{"compound": "methylated a-SiO2 (SiOCH model) with 2.8 Si-CH3 and 1.4 OH per nm²", "system": "reaction O-[C3H9Si]* + MoCl5 → O-MoCl4* + [C3H9Si]Cl at a full inhibitor layer of (dimethylamino)trimethylsilane (bound by SiMe3(NMe2) + H* → SiC3H9* + C2H7N; 0.7 per nm²), 1.45 nm² supercell", "method": "optB88-vdW//r2SCAN+rVV10", "remark": "not checked against measurements; one patch of a glass that a learned potential made; the slab may have a lower form", "ΔE‡ relative to the separated reactants [eV]": 1.14, "energy barrier with respect to the adsorbed state [eV]": 1.88, "reaction energy before product desorption, relative to the separated reactants [eV]": -0.74, "overall energy change of reaction from isolated reactants to isolated products [eV]": -0.06}